Computed values

Compound	Space group	Method	Result
potassium bismuth magnesium iodide KBiMgI6	P312	r2SCAN shifted to the HSE06 gap+SOC	real part of the refractive index at 589 nm with the electric field perpendicular to c 2.64; index of refraction along c at a wavelength of 589 nm 2.47
cesium beryllium oxide Cs4Be3O5	C2/c	r2SCAN shifted to the HSE06 gap	n (E ∥ b, λ = 589 nm) 1.76; index of refraction at 589 nm along a principal axis tilted 55° from a 1.78; index of refraction at 589 nm for light polarized 28° from the c-axis 1.80
sodium silver protactinium telluride Na2AgPaTe4	P2/m	r2SCAN+rVV10 shifted to the HSE06 gap	na(589 nm) 2.69; n (E ∥ b, λ = 589 nm) 2.79; n(589 nm, E ⊥ ab) 3.05
Ca1 Fe1 La1 O6 V1	P1	r2SCAN+U shifted to the HSE06 gap	index of refraction at 589 nm for light polarized 26° from the c-axis 2.31; index of refraction at 589 nm along a principal axis tilted 18° from a 2.37; refractive index n at 21° from [010] (λ = 589 nm) 2.39
ZnMoO4 (zinc molybdenum oxide)	P21/c	r2SCAN shifted to the HSE06 gap	refractive index at 589 nm normal to the bc plane 2.04; n (E ∥ b, λ = 589 nm) 2.06; index of refraction along c at a wavelength of 589 nm 2.07
PtSnSe4	C2/m	r2SCAN+rVV10 shifted to the HSE06 gap	index of refraction at 589 nm for light polarized 31° from the c-axis 4.66; n (E ∥ b, λ = 589 nm) 4.67; index of refraction at 589 nm along a principal axis tilted 42° from a 4.94
lithium thallium tantalum sulfide Li2TlTaS4	I-42m	r2SCAN shifted to the HSE06 gap	real part of the refractive index at 589 nm with the electric field perpendicular to c 2.64; index of refraction along c at a wavelength of 589 nm 2.51
barium calcium palladium oxide Ba2CaPd3O6	Fmmm	r2SCAN shifted to the HSE06 gap	na(589 nm) 2.36; n (E ∥ b, λ = 589 nm) 2.28; index of refraction along c at a wavelength of 589 nm 2.33